Simulation summary

| crystal | functional | binding energy Eb [meV/Å^2] | interlayer distance [angstrom] | interfacial dipole step ΔV [eV] |
|---|---|---|---|---|
| HfSSe/PtTeS van der Waals heterostructure | r²SCAN+rVV10 | 14.61 | 3.328 | -0.105 |